Computed values

tetragonal ordered In0.5Al0.5Sb (I-42d), temperature: 300; r2SCAN+rVV10; lattice thermal conductivity along the most conductive direction at 300 K (BTE, r2SCAN): 15.07 W m-1 K-1; average lattice thermal conductivity κ_L at 300 K without isotope scattering (Boltzmann transport equation, r2SCAN): 14.67 W m-1 K-1; four-phonon contribution to the total scattering rate of heat-carrying phonons at 300 K (BTE, r2SCAN): 14.4 %; phonon mean free path at 50% cumulative lattice thermal conductivity at 300 K (BTE, r2SCAN): 615.3 nm; κ_ph,a (300 K, r2SCAN BTE): 15.07 W m-1 K-1; lattice thermal cond. κ_latt ∥ b (T = 300 K, r2SCAN, Boltzmann eq.): 15.07 W m-1 K-1
rhombohedral Mg3Ti4N7 (R3); DFT-r2SCAN; D_calc: 4.46 g/cm³; energy above the lowest-energy combination of other phases: 13 meV/atom; E_coh per atom: 5.71 eV atom⁻¹; density of states at the Fermi level: 0.16 per eV per atom